Experimentally, LuH2 (Fm-3m) has a = 5.033 Å (fluorite type).
Task: estimate the vdW-DF-cx result for fluorite-type LuH2 (Fm-3m).
Answer: lattice constant a 4.973 Å